DFT results

When C2H6Zn (#14) (at a pressure of 1 GPa) is calculated with HSE06+D3(BJ), the calculated smallest direct gap is 5.608 eV.

When GaAl5P4As2 (Cm) is calculated with GW (G₀W₀@PBE), the calculated band gap is 2.3 eV.

We ran WC on Ti3InN (#221) and found that its formation energy is -1.0 eV per atom.

When LaIrSbO6 (#163) is calculated with MACE-MPA-0 (machine-learned potential), the formation energy is -2.0 eV per atom.

We ran DFT-r2SCAN on Ti2MnIr2PdAl2 (#115) (+1.6% equibiaxial strain in (001)) and found that its density of states within about 0.2 eV of the Fermi level is 0.324 states/eV per atom and its mean in-plane stress, positive in tension is 4.085 GPa.

We ran DFT-PBEsol on ordered Mg0.5Zn1.5La (#123) and found that its bulk modulus is 47 GPa.

We ran DFT-PBEsol on InTaO4 (#18) and found that its energy relative to the P2/c order is 69.16 meV/atom.

When SO3 (#14) (strained +6.75% in shear between [001] and [010]) is calculated with DFT (LDA), the calculated band gap is 5.5 eV.

When BaRuPF (#129) ([100] axis strained uniaxially by +2%) is calculated with DFT-PBEsol, the calculated band gap is 0.0 eV.

When RhSn2 (#225) is calculated with DFT-r2SCAN, the density of states within about 0.2 eV of the Fermi level is 0.375 states/eV per atom, the mean Fermi velocity is 8.586 10⁵ m/s, the shear modulus (Hill average) is 33.93 GPa, the Young's modulus (Hill average) is 92.60 GPa, the elastic constant C11 is 163.0 GPa and the elastic constant C12 is 89.47 GPa.

We ran N12 on Ca2ZnSb2 (#12) ((010) plane strained biaxially by +2%, remaining dimensions unchanged) and found that its density of states within about 0.2 eV of the Fermi level is 0.189 states/eV per atom.

When ZrHf2N (P4/nmm) is calculated with DFT-HSE06, the formation energy is -0.9 eV per atom.

We ran DFT (LDA) on SrZn2Ga2 (#129) and found that its density of states within about 0.2 eV of the Fermi level is 0.348 states/eV per atom.

We ran PBEsol+D3(BJ) on Sb2SSeTe (C2/m) (remark: doubtful: it includes the strain energy of another functional's geometry) and found that its formation energy is -0.2 eV per atom.

When TiAg (Pm-3m) is calculated with DFT-r2SCAN, the bulk modulus is 116 GPa.

We ran mBEEF on Ca2Ti2SnO8 (#12) ([001] axis strained uniaxially by +1.5%) and found that its calculated band gap is 3.5 eV.